First-principles data

Formula; System; Theory; Remark; Shortest bond length between an H atom of the adsorbate and an Pd atom of the surface [Å]
H₂ adsorption complex on clean Pd(111); molecular adsorption, coverage 0.95 nm⁻²; RPBE; at best metastable, as a reacted form is lower in r2SCAN+rVV10; 1.78